Calculations on PbGeSe3 (P3m1) (under biaxial strain of -1.5% in the (0001) plane) with rVV10 yield a cell length a of 3.942 Å, a c of 9.616 Å, a mass per unit volume of 6.632 g/cm^3, a mean nearest-neighbor separation of 2.774 Å, a shortest Se nearest-neighbour distance of 2.698 Å and a maximum first-shell bond length around selenium of 2.843 Å.
With PBE, we obtain for TiSiC2 (P6_3mc) (under biaxial strain of -2% in the (0001) plane) an εzz (z normal to the (0001) plane) of 1.718 %.
With HSE06@PBE, we obtain for rock-salt BaS (under biaxial strain of +1% in the (001) plane) a calculated lowest direct bandgap of 3.192 eV. As measured, unstrained BaS (NaCl structure, Fm-3m) has a smallest direct gap of 3.94 eV (2 K, at X).
With r2SCAN, we obtain for Cu2KBN2 (I4/mmm) a formation enthalpy of -0.04 eV atom⁻¹.
With MACE-MPA-0 (machine-learned potential), we obtain for AlScN2 (P4/mmm) (+1.6% equibiaxial strain in (110), other strain components zero) a lowest optical-branch frequency at the BZ center (negative for an imaginary mode) of -120.6 1/cm.
Calculations on Al3Nb2Zr3 (P6_3/mcm) with PET-OMAD-S (machine-learned potential) yield a formation enthalpy of -0.35 eV atom⁻¹.
Calculations on Nb2TaPbO6 (Amm2) with PBEsol (remark: doubtful) yield a near-Fermi-level density of states (DOS, window half-width ≈ 0.2 eV) of 0.334 states/eV per atom.
With PBE, we obtain for Zn3MgO4 (Cm) (+3% strain along the [001] axis, no transverse cell relaxation) a mean nearest-neighbor separation of 2.014 Å, a shortest Mg nearest-neighbour distance of 2.001 Å and a maximum first-shell bond length around magnesium of 2.019 Å.